Simulation summary

[ωB97M-V/SMD//B3LYP-D4 with no outer waters] [Sr(C2H5O7P2)(H2O)7]- in aqueous media, dodecahedral, singlet, ligand bound by 1 phosphoryl O, protonated at alcohol O and phosphoryl O; ligand, in any protonation state: 1-hydroxyethane-1,1-diphosphonate: HOMO energy = -9.450 eV, LUMO energy (may be a diffuse state) = 0.454 eV, continuum solvation energy = -579.4 kJ/mol, dipole moment (about the center of mass) = 38.36 D
[ωB97M-V/SMD//B3LYP-D4 with no outer waters] [Rh(NH2OH)(H2O)5]³⁺ in aqueous solution, octahedral, singlet, ligand bound by 1 amine N, protonated at O on N; ligand, in any protonation state: hydroxylamine: HOMO energy = -11.964 eV, LUMO energy (may be a diffuse state) = -0.755 eV, continuum solvation energy = -1937.6 kJ/mol, dipole moment (about the center of mass) = 3.73 D